First-principles data

We ran r²SCAN+rVV10 on TlHg2Cl5 [P21/m, monoclinic] and found that its mass density is 5.97 g/cc, its decomposition energy (negative if stable) is 19 meV per atom and its cohesive energy per atom is 2.24 eV/atom. We ran r2SCAN meta-GGA on two-layer pseudowollastonite (calcium metasilicate) [C2/c, monoclinic] and found that its mass density is 2.93 g/cc, its decomposition energy (negative if stable) is 17 meV per atom and its cohesive energy per atom is 6.30 eV/atom. When it is measured, the density is 2.91 g/cm³ (pseudowollastonite). We ran vdW-DF3-opt2 on Li4Bi3 [Immm, orthorhombic] and found that its mass density is 6.91 g/cc, its decomposition energy (negative if stable) is 31 meV per atom and its density of states at the Fermi level is 0.31 per eV per atom. When CdIn4Sn [Cmmm, orthorhombic] is calculated with r2SCAN meta-GGA, the mass density is 7.38 g/cc, the cohesive energy per atom is 2.27 eV/atom and the density of states at the Fermi level is 0.41 per eV per atom. We ran r2SCAN meta-GGA on KAg3Au2 [Cmmm, orthorhombic] and found that its mass density is 9.76 g/cc, its cohesive energy per atom is 2.85 eV/atom and its density of states at the Fermi level is 0.254 per eV per atom. We ran r2SCAN meta-GGA on MgSnSbAs [I212121, orthorhombic] and found that its mass density is 4.55 g/cc, its decomposition energy (negative if stable) is 63 meV per atom and its cohesive energy per atom is 2.89 eV/atom. We ran r2SCAN meta-GGA on Nb9O8N [P4/mmm, tetragonal] and found that its mass density is 7.21 g/cc, its decomposition energy (negative if stable) is 31 meV per atom, its cohesive energy per atom is 6.84 eV/atom and its density of states at the Fermi level is 0.35 per eV per atom. We ran r2SCAN meta-GGA on MgHgCd2S4 [I-42m, tetragonal] and found that its mass density is 4.84 g/cc, its decomposition energy (negative if stable) is 20 meV per atom and its cohesive energy per atom is 2.88 eV/atom. When Y2Be2(BO3)3(OH)·H2O [P1, triclinic] is calculated with r²SCAN+rVV10, the mass density is 3.31 g/cc, the decomposition energy (negative if stable) is 45 meV per atom and the cohesive energy per atom is 6.23 eV/atom. When DyZrHg2 [Fm-3m] is calculated with r2SCAN meta-GGA, the mass density is 11.67 g/cc, the decomposition energy (negative if stable) is 83 meV per atom and the density of states at the Fermi level is 0.54 per eV per atom. When Sb2O3 (antimony(III) oxide) [Iba2, orthorhombic] is calculated with DFT-LDA, the mass density is 6.33 g/cc. Measurements on Sb2O3 (phase not stated) find a density of 5.76 g/cm³ (one of two listed values). When Sn3O4 [P42/mbc] is calculated with r2SCAN meta-GGA, the mass density is 5.95 g/cc and the cohesive energy per atom is 4.59 eV/atom. We ran r2SCAN meta-GGA on ZnIn2SnN4 [Pmn21, orthorhombic] and found that its mass density is 6.72 g/cc and its cohesive energy per atom is 3.67 eV/atom. We ran r²SCAN+rVV10 on NaNbTe2 [P63/mmc, hexagonal] and found that its mass density is 6.14 g/cc, its decomposition energy (negative if stable) is 22 meV per atom and its cohesive energy per atom is 3.98 eV/atom. We ran r2SCAN meta-GGA on Na2Au2Zn [I4/mmm, tetragonal] and found that its mass density is 6.86 g/cc, its decomposition energy (negative if stable) is 200 meV per atom, its cohesive energy per atom is 2.23 eV/atom and its density of states at the Fermi level is 0.29 per eV per atom. When Sc5Zr2TiN8 [R-3m, rhombohedral] is calculated with r2SCAN meta-GGA, the mass density is 5.22 g/cc, the decomposition energy (negative if stable) is 24 meV per atom, the cohesive energy per atom is 6.76 eV/atom and the density of states at the Fermi level is 0.21 per eV per atom. When LaAg8Ga4 [I4/mcm] is calculated with DFT (PBEsol), the mass density is 8.84 g/cc, the decomposition energy (negative if stable) is 63 meV per atom and the density of states at the Fermi level is 0.43 per eV per atom. When MnPtO4 [P2/m, monoclinic] is calculated with r2SCAN meta-GGA, the mass density is 8.69 g/cc, the decomposition energy (negative if stable) is 23 meV per atom and the cohesive energy per atom is 4.65 eV/atom. When CsAl2I6F [Pa-3] is calculated with r2SCAN meta-GGA, the mass density is 3.39 g/cc, the decomposition energy (negative if stable) is 39 meV per atom and the cohesive energy per atom is 3.03 eV/atom. We ran r2SCAN meta-GGA on W6O15N [Pm, monoclinic] and found that its mass density is 7.67 g/cc, its decomposition energy (negative if stable) is 31 meV per atom, its cohesive energy per atom is 6.48 eV/atom and its density of states at the Fermi level is 0.19 per eV per atom. We ran r²SCAN+rVV10 on sulvanite-type copper vanadium telluride [P-43m, cubic] and found that its mass density is 6.25 g/cc, its decomposition energy (negative if stable) is -26 meV per atom and its cohesive energy per atom is 3.69 eV/atom. We ran optB86b-vdW on LaSb3Te6 [R3m, rhombohedral] and found that its mass density is 6.22 g/cc and its decomposition energy (negative if stable) is 69 meV per atom. When ZrNbCu [P4/nmm, tetragonal] is calculated with r2SCAN meta-GGA, the mass density is 7.84 g/cc, the decomposition energy (negative if stable) is 33 meV per atom, the cohesive energy per atom is 5.40 eV/atom and the density of states at the Fermi level is 0.84 per eV per atom. We ran r²SCAN+rVV10 on SbTe5 [P-3m1, trigonal] and found that its mass density is 6.67 g/cc, its cohesive energy per atom is 2.54 eV/atom and its density of states at the Fermi level is 0.674 per eV per atom. When GaNb3S6 [P6322, hexagonal] is calculated with HSE06 hybrid DFT, the mass density is 5.09 g/cc and the decomposition energy (negative if stable) is 48 meV per atom. When Cs4Ba3Bi(CO3)4SeF3 [P-6m2, hexagonal] is calculated with rev-vdW-DF2, the mass density is 4.53 g/cc and the decomposition energy (negative if stable) is 31 meV per atom. When LuV(BO3)2 [R-3] is calculated with r2SCAN meta-GGA, the mass density is 5.66 g/cc, the decomposition energy (negative if stable) is 17 meV per atom and the cohesive energy per atom is 6.81 eV/atom. When AlZr4Se8 [F-43m, cubic] is calculated with r²SCAN+rVV10, the mass density is 5.41 g/cc, the decomposition energy (negative if stable) is 27 meV per atom, the cohesive energy per atom is 5.23 eV/atom and the density of states at the Fermi level is 0.36 per eV per atom. When Ti2Nb2In [R-3m, rhombohedral] is calculated with r2SCAN meta-GGA, the mass density is 7.19 g/cc, the decomposition energy (negative if stable) is 92 meV per atom, the cohesive energy per atom is 4.97 eV/atom and the density of states at the Fermi level is 1.26 per eV per atom. We ran r2SCAN meta-GGA on RaNiO3 [P4mm] and found that its mass density is 8.27 g/cc, its decomposition energy (negative if stable) is 361 meV per atom, its cohesive energy per atom is 4.46 eV/atom and its density of states at the Fermi level is 0.44 per eV per atom. We ran r²SCAN+U on NaFePdO4 [P2/m] and found that its mass density is 4.80 g/cc and its decomposition energy (negative if stable) is 14 meV per atom. We ran r²SCAN+rVV10 on NbI3 (niobium triiodide) [Pmmn, orthorhombic] and found that its mass density is 5.46 g/cc, its decomposition energy (negative if stable) is 22 meV per atom and its cohesive energy per atom is 3.39 eV/atom.